inverse trirutile V2WO6; r2SCAN+U; theoretical density 6.61 g/cm3; energy relative to competing phases -35 meV/atom; vs expt.: density = 6.64 g/cm³ (trirutile, powder, X-ray density)
Fe4 Sc1 Zn1 (P63mc, No. 186); r²SCAN; theoretical density 6.67 g/cm3; energy relative to competing phases 126 meV/atom; cohesive energy Ec 4.04 eV atom⁻¹; N(EF) 0.46 per eV per atom
Mg1 O10 Ti5 (P21/m, No. 11); r²SCAN; theoretical density 3.83 g/cm3; energy relative to competing phases -1 meV/atom; cohesive energy Ec 6.61 eV atom⁻¹; N(EF) 0.16 per eV per atom
O2 Te1 (Pnma, No. 62); r²SCAN; theoretical density 6.00 g/cm3; energy relative to competing phases 36 meV/atom; cohesive energy Ec 3.67 eV atom⁻¹; vs expt.: O2 Te1 (P41212): cohesive energy = 3.57 eV per atom (heats of formation); O2 Te1 (paratellurite, P41212): density = 6 g/cm³ (293 K)